DFT results

PtPd6Cu (P4/mmm)
functional: r²SCAN
a: 3.877 angstrom
c-axis lattice parameter: 7.750 angstrom

Al5As2Sb3 (Cm)
functional: GGA-PBEsol
remark: doubtful
directionally averaged hole effective mass (harmonic mean): 0.198 m0

Mg4CdZnO6 (C2/m), neutral V(Mg) defect (site 1 of 2), 24 atoms per supercell
functional: GGA-PBEsol
net spin magnetisation per cell: 2 μB
largest atomic spin magnetic moment: 0.337 μB

TaVRuAl (F-43m), (110) face, 4.4 Å slab
functional: PBEsol+SOC
remark: doubtful: it includes the strain energy of another functional's geometry
specific surface energy: 2.50 J/m2

MgPd3Au3 (P63/m)
functional: EAM (force field)
B_0: 154 GPa

ordered MoS1.5Te0.5 (C2/m), isolated sheet, 3L
functional: LDA
remark: doubtful
electron effective mass: 0.65 m0

Ba2CaB2Se5S (P1)
functional: r²SCAN
directionally averaged hole effective mass (harmonic mean): 0.668 m0
excess enthalpy over a mechanical mixture of C2/m Ba2CaB2S6 and C2/m Ba2CaB2Se6: 1.499 meV atom⁻¹

Mg4Pd3 (R-3), neutral H(i) defect, 28 atoms per supercell
functional: r²SCAN
maximum host-atom displacement: 0.114 angstrom

Y6Ge2SnSe3 (P-1)
functional: LDA
DOS near E_F (about ±0.4 eV): 0.289 states/eV per atom

MgScIrPt (P4mm), neutral V(Mg) defect, 32 atoms per supercell, pure elements as reference
functional: r²SCAN
E_f: 2.88 eV

tetragonal YC2 (I4/mmm), S substituting for C, 10% S
functional: vdW-DF3-opt1
DOS near E_F (about ±0.4 eV): 0.232 states/eV per atom

YScAgCu (P4mm), Cd(Cu) defect, 1/8 substitution
functional: r²SCAN
DOS near E_F (about ±0.4 eV): 0.732 states/eV per atom

Y2ZrIr3 (P63/mmc), (10-10) face, 14.6 Å slab
functional: r²SCAN
work function: 3.46 eV

Zn2SnSiAs4 (P1)
functional: GGA-PBEsol
E_f: -0.12 eV per atom

Sc5Ir4Ga (P4/mmm), (110) face, 6.8 Å slab
functional: SG4
work function: 4.06 eV

Mg2Rh3In (P4/mmm), (110) face, 8.9 Å slab
functional: HSE
theoretical bandgap energy: 0.00 eV

Ta5Cr (Cmmm)
functional: r²SCAN
a: 4.613 angstrom
b-axis length: 13.70 angstrom
c-axis lattice parameter: 3.225 angstrom

Sc4Ru3Co (I4/mmm)
functional: r²SCAN
a: 4.489 angstrom
c-axis lattice parameter: 12.67 angstrom

Ti8Ru3Pd (P4/mmm), neutral Ti-on-Ru antisite (site 1 of 2), 48-atom cell
functional: r²SCAN
mean outward relaxation of the nearest neighbours around the defect: 0.057 angstrom
maximum host-atom displacement: 0.059 angstrom

Cu2CdGeSe2Te2 (Fmm2), Br(Te) defect, 1/8 substitution
functional: HSE
remark: doubtful: a missing or small moment may come from starting with too little spin, or none
energy of substitution: 0.32 eV

Mg3Rh2PdIn3 (P-62m), Ag(Rh) defect, 1/6 substitution
functional: HSE
energy of substitution: 1.15 eV

LiAlTe2 (I-42d)
functional: GGA-PBEsol
one-third of the trace of the high-frequency dielectric tensor: 6.302
static refractive index n(0) averaged over directions: 2.510
birefringence Δn (n_e − n_o): 0.066

zircon-type LuVO4, In(V) defect, 1/6 substitution
functional: SOGGA11
remark: doubtful: the moment doesn't fit the electron count, so bands are partly filled on this k-mesh
net spin magnetisation per cell: 0.667 μB
largest atomic spin magnetic moment: 0.094 μB

Rb2Cd5As4 (Cmcm)
functional: HSE
theoretical widest DOS gap near the Fermi level E_F: 0.310 eV
theoretical energy of the lowest unoccupied state relative to the highest occupied state: 0.310 eV